With r²SCAN, we obtain for Co3Ge2 in R-3m a net magnetic moment of 0.6 μB per atom.
Calculations on a (110)-oriented Sc2HfIr3 surface in P4/mmm (4.4-Å-thick slab) with r²SCAN (remark: doubtful) yield a density of states within about 0.2 eV of the Fermi level of 0.607 states/eV per atom.
With LDA, we obtain for a (001)-oriented Sc2W2C3 surface in C2/m (15.5-Å-thick slab) a work function of 4.6 eV.
With HSEsol, we obtain for a film with its surfaces parallel to the (11-20) planes of SrGeF (around 8 Å in thickness, indices relative to the ordered structure's axes, outermost Ge exchanged for Si) an electron affinity of 2.8 eV.